formula & symmetry & case & functional & remark & result \\
\hline
Si(SiH$_{3}$)(SnH$_{3}$)(OH)-H + H2O (aqueous Si-H cleavage, SiGeSn cluster model) & - & neat H₂O, direct path not via an adduct, 3 added explicit H₂O & LC-ωPBE-D3(BJ)/SMD//B3LYP-D4 & this method missed its lab check & Gibbs free energy barrier at 25 °C (largest rise from the reactants or any preceding minimum) 113.2 kJ/mol; log10 k (Eyring, per bond, k in s⁻¹, 25 °C, pure water) -7.0 \\
amorphous SiO2 with 4.1 OH per nm² & - & band of the bend of OH bonded to Si (the lower in wavenumber of 2 such; one mode per cell) at the reacting site after the step O-H* + O-SiMe2(NMe2)* → (O)2SiMe2* + HNMe2 (earlier: SiMe2(NMe2)2 binds at O-H and loses NMe2 as HNMe2), 1.5 nm² cell & r2SCAN+rVV10 & one small patch, and a learned potential made the glass; the product may have lower forms & participation of the named motion in the band 58 % \\
vacuum-separated ZrO$_{2}$ (001) slab containing 6 cation planes and constructed from the non-centrosymmetric orthorhombic structure (space group Pca2_1) & - & polar axis c, with 2 × (OH⁻ added on the positive face and H⁺ added on the negative face) per 27 Å² cell, faces named by its polarization as cut & r2SCAN+rVV10 & not checked against measurements; the film left that phase as it relaxed, and what it became depends on the search; sensitive to the arrangement of H & electron potential energy in vacuum outside the positive polar surface minus that outside the negative one 0.00 eV \\
InGaZnO$_{4}$ (amorphous, low density, 4.75 g/cm³) & - & In atom (with a share of the trapped electrons; neighbours O at 2.10, 2.16, 2.18, 2.20 and 2.57 Å; nearest metal In at 3.04 Å; 1.93 Å from the defect) at an O vacancy (charge 0; the missing O was bonded to 3 In; nearest metals In at 1.8 Å, In at 1.9 Å, In at 2.3 Å, Ga at 3.2 Å and Zn at 3.6 Å) & LAK ΔSCF on r2SCAN geometries & not checked against measurements; a learned potential made the glass & In 3d core-level shift (CLS) from the mean In binding energy in the pristine film -0.64 eV \\
clean Cu(111) vs. amorphous SiO$_{2}$ with 4.1 OH/nm² & - & initial uptake of HfI4 after the inhibitor 3-hexyne (100 Pa; a layer with a one-molecule gap in each cell wherever it stays), precursor pressure of 10 Pa & transition-state theory on r2SCAN+rVV10 (no better than guessing on published processes) & this method missed its lab check on sticking probabilities; first steps on ideal surfaces, not a film's selectivity; one patch of a glass that a learned potential made; the reference surface relaxed to a lower form; the slab has a lower form; this approach missed its lab check on selectivity; uptake on Cu(111) may be too high & log10 of the uptake selectivity for Cu(111) over SiO$_{2}$ (ratio of rates) at 250 °C 0.0; log10 of the uptake selectivity for Cu(111) over SiO$_{2}$ (ratio of rates) at 350 °C 0.0 \\
bare W(110) vs. methylated a-SiO$_{2}$ as a SiOCH model (2.8 nm⁻² Si-CH$_{3}$, 1.4 nm⁻² OH) & - & initial uptake of tetrakis(dimethylamido)hafnium after the inhibitor (dimethylamino)trimethylsilane (100 Pa; a full layer wherever it stays), precursor pressure of 10 Pa & transition-state theory on optB88-vdW//r2SCAN+rVV10 (no better than guessing on published processes) & r2SCAN+rVV10 missed its lab check on sticking probabilities; first steps on ideal surfaces, not a film's selectivity; one patch of a glass that a learned potential made; the slab may have a lower form; this approach missed its lab check on selectivity; uptake on SiOCH is rough; uptake on W(110) may be too high & log10 of the uptake selectivity for W(110) over SiOCH (ratio of rates) at 150 °C -7.3; log10 of the uptake selectivity for W(110) over SiOCH (ratio of rates) at 250 °C -6.2; log10 of the uptake selectivity for W(110) over SiOCH (ratio of rates) at 350 °C -5.4 \\
Rh(acac)(CO)2 adsorbed on Rh(111) precovered with 1.3 acac per nm² & - & 1.57 nm² cell, acac: acetylacetonate & RPBE//rev-vdW-DF2 & the same calculation in rev-vdW-DF2 missed its lab check on clean surfaces & E$_{ad}$ (negative = bound) -0.22 eV; change in adsorbate binding energy from the clean surface (positive = weakened, negative = strengthened) 0.45 eV \\
interstitial H near the interface of amorphous Al2O3 on amorphous InGaZn4O7 & - & 3.9 Å into the amorphous InGaZn4O7 from interface 2, bonded to 1 O at charge +1, bonded to 1 In + 1 Zn at charge -1 & r2SCAN meta-GGA & one site in one model; a metastable level in HSE06; the glass itself may hold the carrier; its depth differs with its charge; the same calculation in HSE06 missed its lab check & E$_{t}$ − E$_{v}$ (0/-1), a-InGaZn$_{4}$O$_{7}$ 0.49 eV \\
the gas-phase dissociation BCl2(OSiMe3) → BCl(OSiMe3) + Cl & - & - & r2SCAN-D4//ωB97X-D3(BJ) & not checked against measurements & bond dissociation energy D_0 5.02 eV \\
CH$_{2}$CO on Ru(10$\bar{1}$5) & - & - & rev-vdW-DF2 & - & minimum bond length from adsorbed-species carbon to surface ruthenium 2.06 Å; minimum bond length from adsorbed-species oxygen to surface ruthenium 2.14 Å; longest intra-adsorbate C-H bond length 1.10 Å; intra-adsorbate C–C bond length 1.43 Å; intramolecular C–O bond length of the adsorbed species 1.36 Å \\
cubic Mo & Im$\bar{3}$m & sheared along [11$\bar{1}$] on (112), cell otherwise free to relax & r2SCAN meta-GGA & past the first instability in r2SCAN & relative volume change at 28% shear strain 2.9 %; relative volume change at 31.5% shear strain 3.4 %; relative volume change at 35% shear strain 3.9 %; relative volume change at 38.5% shear strain 4.5 %; relative volume change at 42% shear strain 5.0 % \\
dissociative attachment process e + CoF$_{2}$ → F + CoF⁻ in the gas phase & - & - & B2GP-PLYP-D3(BJ)//ωB97X-D3(BJ) & not checked against measurements & thermochemical reaction threshold ΔE(0 K) 3.94 eV \\
loss of the CH$_{3}$NC(CH$_{3}$)NCH$_{2}$ ligand from adsorbed Ir(CH$_{3}$NC(CH$_{3}$)NCH$_{2}$)(CO)$_{2}$, giving Ir(CO)$_{2}$* + CH$_{3}$NC(CH$_{3}$)NCH$_{2}$*, on Ir(111) & - & - & r2SCAN+rVV10//rev-vdW-DF2 & the same calculation in rev-vdW-DF2 missed its lab check & E$_{a}$ from the adsorbed reactant 0.29 eV \\
β-Si3N4 & P63/m & P on Si's site next to interstitial H, charge +1, spin 1/2, about C1 symmetry, nucleus: Si with 4 N at 1.73 to 1.74 Å, 2.66 Å from the atom with the most spin & HSE06 hybrid DFT & this charge is never the stable one; the isotropic part lacks core polarization & isotropic part of the ²⁹Si hyperfine tensor -2.73 MHz; anisotropic part b of the silicon-29 hyperfine interaction (where A∥ = a + 2b) -0.50 MHz \\
gas-phase reaction CHCCHCO → CHCCH + CO & - & - & rev-vdW-DF2//PBE0-D3(BJ) & not checked against measurements & enthalpy change for the reaction at 298 K 243.2 kJ/mol \\
O vacancy with added NH near the a-Al$_{2}$O$_{3}$/a-InGaZnO$_{4}$ interface & - & 2.4 Å into the a-InGaZnO$_{4}$ from interface 1 & HISS & one site in one model; a nearby site is lower; a lower state of another sort isn't counted; a lower structure may be missing; not checked against measurements & binding energy (positive if bound) relative to a free NH radical, charge +2 before and after 1.82 eV; binding energy with respect to a gas-phase NH radical (positive when bound) for E$_{F}$ at the valence band edge of amorphous InGaZnO$_{4}$ 1.82 eV; E$_{bind}$ relative to a free NH radical (E$_{F}$ = E$_{V}$ + E$_{g}$/2 in amorphous InGaZnO$_{4}$, positive if exothermic) 2.21 eV \\
4H-SiC & - & Cl incorporated on the C sublattice (ClC), 4H polytype, charge +2, spin 1/2, on the hexagonal site of C, about Cs symmetry, nucleus: Cl with 4 Si at 2.26 to 2.50 Å, part of the defect, 2.5 Å from the atom with the most spin & HSE06 hybrid DFT & the isotropic part lacks core polarization; in a test radical the isotropic part was over 25% off the all-electron value & ³⁵Cl isotropic hyperfine coupling constant 66.9 MHz; anisotropic ³⁵Cl hyperfine parameter b (A∥ = a + 2b) 1.78 MHz \\
a free-standing (-201) film of 6 cation layers cut from β (C2/m) Ga2O3 & - & indexed on a 12.2 × 3.0 × 5.8 Å cell, 2×1 cell, with 2 NH3 taken up on each face per 45 Å² cell & r2SCAN+rVV10 & not checked against measurements; sensitive to the arrangement of H & size of the vacuum-level shift from one face to the other 0.01 eV; change in ionization potential relative to the bare film (from the bulk VBM, averaged over both surfaces) -3.71 eV \\
antipolar orthorhombic (Pbca) HfO$_{2}$ doped with 6.25 cat.% Al, charge-compensated by oxygen vacancies on 1.56% of the O sites & - & coherent with the (111) plane of the polar phase at 0% biaxial strain, in its own most stable orientation, one SQS supercell (Hf$_{30}$Al$_{2}$O$_{63}$) & HSE06 on r2SCAN+rVV10 geometries & not checked against measurements & top of the occupied states relative to that of the polar orthorhombic Pca2_1 film, anion-aligned 0.08 eV; CBO with respect to the polar Pca21 film, aligned at the anions 0.05 eV \\
W (110), bare & - & tetrakis(dimethylamido)hafnium adsorbed on a full inhibitor layer of trichloro(propyl)silane (bound by Si(nPr)Cl3 → SiC3H7* + 3 Cl*; 1.3 per nm²), less one molecule per cell,, slab cell with a surface area of 1.48 nm² & r2SCAN+rVV10 & the inhibitors move aside, over an unknown barrier & closest approach of the molecule's Hf to any surface W atom 2.96 Å; Hf height of the precursor above the pristine layer's top heavy atom -1.6 Å; Bader net charge of the adsorbate -0.30 e \\
gas-phase DEA pathway of Ni(CO)$_{3}$(OH$_{2}$) with Ni(CO)$_{3}$⁻ as the ionic fragment and H$_{2}$O as the neutral fragment & - & - & B2GP-PLYP-D3(BJ)//ωB97X-D3(BJ) & not checked against measurements; spin-contaminated & thermochemical reaction threshold ΔE(0 K) -0.45 eV \\
diamond-cubic Ge & Fd-3m & Ta on Ge's site, charge -1, 2 unpaired electrons, no free-carrier scattering, 1e20 defects/cm³ & r2SCAN + T-matrix and Boltzmann transport & this method missed its lab check on dopants that give free carriers; leaves out scattering by the defect's spin or reorientation & drop in κ$_{lat}$ at T = 300 K 44 %; increase in inverse thermal conductivity at 300 K 13 m K/kW \\
Si3≡C• dangling bond near the Al$_{2}$O$_{3}$/4H-SiC(0001) interface & - & 4H-SiC(000$\bar{1}$) C-face/Al$_{2}$O$_{3}$, interface no. 2, 1.0 Å on the semiconductor side & HISS & one site in one model; one charge is only metastable; the same calculation in HSE06 failed its lab check & +1/0 CTL referenced to the 4H-SiC VBM -0.15 eV \\
gaseous Zr(OtBu)2 & - & name: bis(tert-butoxo)zirconium & ωB97M-V//ωB97X-D3(BJ) & not checked against measurements & anion VDE 0.87 eV \\